TiSnPtS6 (P3m1), +1.6% biaxial strain in the (0001) plane, other dimensions held | hybrid DFT (HSE06) | calculated band gap: 1.01 eV
Cs2AgBiBr6 (Fm-3m), at 4.5 GPa | PBE0@PBE | calculated band gap: 2.46 eV; vs lab value: Cs2AgBiBr6 (double perovskite, Fm-3m) at ambient pressure: band gap = 1.95 eV (single crystal, indirect)
C4H10N4O2 (P21/c) | DFT (LDA) | calculated band gap: 4.24 eV
ZrTa2Fe3 (P4/mmm), spins alternating (100) planes | DFT (LDA) | calculated band gap: 0.00 eV
NaScBi2O6 (R3) | WC | calculated band gap: 0.44 eV
3R-WS2 (R3m), +3% shear strain between [1-100] and [11-20] | GFN1-xTB (tight binding) | calculated band gap: 1.82 eV; vs lab value: unstrained WS2 (3R, R3m): optical gap = 2.07 eV
In2Ga2B4AsP7 (P1), P1 order with 17% unlike pairs | PBEsol0 (remark: doubtful: a label or description may not fit the structure that was computed) | calculated band gap: 1.61 eV
VPtTe4 (P2/m) | r²SCAN+rVV10 | calculated band gap: 0.00 eV
Y2CuGe6 (Amm2), +2% uniaxial strain along [010] | DFT (PBEsol) | calculated band gap: 0.00 eV
C10H14MgN4O8 (P-1) | HSE06+D3 | calculated band gap: 4.80 eV
RbYbO2 (R-3m) | DFT (r2SCAN) (remark: doubtful: two programs disagree under PBEsol; 4f levels left out) | calculated band gap: 4.17 eV
C7H12Cl6N6O6 (C2) | r²SCAN+D4 | calculated band gap: 4.38 eV